Calculated properties

Si, (110) facet, 3.8 Å film, hydrogen-capped
functional: rSCAN
ionisation energy: 5.3 eV

scheelite CaWO$_4$, (001) facet, 8.6 Å film
functional: DFT-PBE
specific surface energy: 0.4 J/m²

NbV$_2$Si$_6$ (C222), (001) facet, 12.8 Å film
functional: PET-OMAD-S (machine-learned potential)
specific surface energy: 2.2 J/m²

CsTlTiF$_6$ (P3m1)
functional: DFT-PBEsol
remark: doubtful
conduction-band effective mass: 7.08 m_0

YLuCl$_6$ (C2)
functional: PET-OMAD-S+D3(BJ) (machine-learned potential)
V/N: 28 Å^3/atom

Ga$_3$PAs$_2$ (Imm2), (100) facet, 4.0 Å film
functional: PET-MAD-S 1.6 (machine-learned potential)
specific surface energy: 0.6 J/m²

AgBiOTe (P4/nmm), (100) facet, 8.1 Å film
functional: DFT-PBE
electron affinity χ: 3.7 eV

Na$_2$MnN$_2$ (P-3m1), (11-20) facet, 8.9 Å film
functional: DFT-PBEsol
electronic DOS in a window of about ±0.2 eV centered on the Fermi energy: 0.236 states/eV per atom
spin polarization near the Fermi level: 5.69 %
maximum spin magnetic moment on a single atom: 2.286 μ_B

AuCuSb (Pmm2), (010) surface, 6.3 Å film
functional: r2SCAN+SOC
E$_{vac}$ − E$_F$: 4.7 eV

beta-PtI$_2$ (P2$_1$/c), (010) facet, 12.8 Å film
functional: RPBE
remark: doubtful: it includes the strain energy of another functional's geometry
specific surface energy: 0.3 J/m²

GaAl$_4$P$_2$Sb$_3$ (R3m)
functional: PBE+D3
remark: doubtful: it includes the strain energy of another functional's geometry
formation energy per atom: -0.3 eV atom⁻¹

Pt$_2$Te$_3$ (C2/m), neutral tellurium-on-platinum antisite defect (next to 3 Pt and 3 Te), 30-atom cell, Pt-rich
functional: PBE+D3(BJ)
energy of formation: 1.8 eV

Ir, (001) facet, 17.3 Å film
functional: WC
electronic DOS in a window of about ±0.2 eV centered on the Fermi energy: 0.943 states/eV per atom

LiFeP (P4/nmm), selenium dopant on a phosphorus site, 1 in 8
functional: r2SCAN+SOC
remark: doubtful: it includes the strain energy of another functional's geometry
ΔE$_{sub}$: 0.4 eV

ordered NaCl$_{0.6}$Br$_{0.4}$ (C2/m)
functional: BLYP
remark: doubtful
direction-averaged hole mass m$_h$ (harmonic mean): 1.488 m_0

anatase-type SnO2 (I41/amd), (100) surface, 8.0 Å film
functional: DFT (LDA)
ionisation energy: 7.2 eV
lab value: SnO2 (P42/mnm): ionisation energy = 8.6 eV